{"compound": "AuNSr2", "space_group": "P21/m", "system": "(110) surface plane, 8.9 Å thick layer", "method": "DFT (PBEsol)", "E_vac − E_VBM [eV]": 2.21}
{"compound": "AsBa2In2P", "space_group": "Pmn21", "method": "DFT (PBEsol)", "atomic volume [Å³/atom]": 30.0}
{"compound": "NSr", "space_group": "C2/m", "system": "(001) surface plane, 19.9 Å thick layer", "method": "HSE06 hybrid DFT", "remark": "doubtful: it includes the strain energy of another functional's geometry", "surface energy [J/m^2]": 0.55}
{"compound": "Br6Cs2IrLi", "space_group": "P-3m1", "system": "(11-20) surface plane, 14.9 Å thick layer", "method": "DFT (PBEsol)", "electron affinity (EA) [eV]": 3.68}
{"compound": "CaC2-type BaO2", "system": "(100) surface plane, 9.4 Å thick layer", "method": "DFT (PBEsol)", "surface energy [J/m^2]": 1.05}
{"compound": "S5Sn3Te3Zr", "space_group": "P3m1", "system": "substitutional As impurity at the S site (As_S) (site 1 of 5), 1-in-15 replacement", "method": "r2SCAN+SOC", "remark": "doubtful: it includes the strain energy of another functional's geometry", "energy of substitution [eV]": 0.93}
{"compound": "Mn3Fe2Co", "system": "(010) film, about 8 Å thick (on the ordered crystal's own axes), with Cr for the outermost Mn", "method": "DFT (PBEsol)", "remark": "doubtful", "theoretical E_g [eV]": 0.00}
{"compound": "Bi2Co2ScTa", "space_group": "Pmn21", "system": "(100) surface plane, 8.6 Å thick layer", "method": "DFT-LDA", "electron affinity (EA) [eV]": 4.23}
{"compound": "NiAs-type ScTe", "space_group": "P63/mmc", "system": "substitutional Mn impurity at the Sc site (Mn_Sc), 1-in-18 replacement", "method": "r2SCAN meta-GGA", "mean density of states in a window of roughly ±0.4 eV centred on E_F [states/eV per atom]": 0.694, "spin polarization around the Fermi energy [%]": -4.26, "largest on-site spin moment [Bohr magnetons]": 4.090}
{"compound": "K2Se4TlV", "space_group": "I-42m", "system": "(001) surface plane, 7.6 Å thick layer", "method": "DFT (PBEsol)", "electron affinity (EA) [eV]": 4.09}
{"compound": "ordered Hf2Ge0.5Si0.5", "space_group": "P4/mcc", "system": "(101) surface plane, 10.2 Å thick layer", "method": "HSE06 hybrid DFT", "remark": "doubtful: it includes the strain energy of another functional's geometry", "surface energy [J/m^2]": 2.26}
{"compound": "Mo3S6Te2W", "space_group": "P3m1", "system": "substitutional Fe impurity at the Mo site (Fe_Mo) (site 1 of 3), 1-in-9 replacement", "method": "HSE06 hybrid DFT", "theoretical energy gap between occupied and unoccupied states [eV]": 0.000, "total spin moment m_s of the cell [Bohr magnetons]": 2, "largest on-site spin moment [Bohr magnetons]": 2.573}